Computed values

Crystal  Space group  System  Method  Remark  Vertical emission energy for radiative electron capture at charge state 0 [eV]
monoclinic HfO$_{2}$  P2$_{1}$/c, #14  Y substituting for Hf, M$_{tot}$ = 1 μ_B at q = 0, M$_{tot}$ = 0 μ_B at q = -1  HISS  the same atoms are lower as another defect; such values missed their lab check  4.09